compound & symmetry & theory & average volume per atom [Å³/atom] \\
\hline
V9W & No. 11 & r²SCAN & 13.5 \\